{"compound": "Sr2PtIrO6", "space_group": "No. 12", "method": "r2SCAN and HSE06", "static dielectric constant": 20}
{"compound": "moganite (silicon dioxide)", "method": "DFT-r2SCAN", "static dielectric constant": 4, "lab value": "SiO2 (amorphous, quartz glass): static permittivity 3.8"}
{"compound": "KMnP", "space_group": "No. 129", "method": "r2SCAN+rVV10 and HSE06", "static dielectric constant": 9}
{"compound": "BaMgO2", "space_group": "No. 152", "method": "DFT-r2SCAN", "static dielectric constant": 12}